DFT results

1. unsupported 5-cation-layer HfO<sub>2</sub> (101) slab cleaved from the tetragonal P42/nmc phase, reference cell for hkl: 3.6 × 3.6 × 5.2 Å, adsorbate loading per face: 1 NH<sub>3</sub> per 45 Å²: PBEsol on r²SCAN+rVV10 geometries (remark: not checked against measurements; it may have no barrier to the lower form; sensitive to the arrangement of H; only metastable) magnitude of the difference between its faces' vacuum levels 0.00 eV
2. freestanding (010)-oriented ZrO<sub>2</sub> thin film 6 cation layers thick, cut from the ferroelectric orthorhombic Pca2_1 phase, polar axis along c, 1 O replaced by NH on each surface per 27 Å² cell: HSE06 on r²SCAN+rVV10 geometries (remark: not checked against measurements; sensitive to the arrangement of H) magnitude of the difference between its faces' vacuum levels 0.00 eV, change in ionisation energy from the bare film (from the bulk band edge, mean of both faces) -0.85 eV
3. unsupported 8-cation-layer Hf<sub>0.5</sub>Zr<sub>0.5</sub>O<sub>2</sub> (101) slab cleaved from the tetragonal P42/nmc phase, indices based on a 3.6 × 3.6 × 5.2 Å unit cell, layered Hf/Zr ordering, 4 adsorbed H<sub>2</sub>O per face, 45 Å² surface cell: r²SCAN+rVV10 (remark: not checked against measurements; sensitive to the arrangement of H) magnitude of the difference between its faces' vacuum levels 0.02 eV, change in ionisation energy from the bare film (from the bulk band edge, mean of both faces) -1.82 eV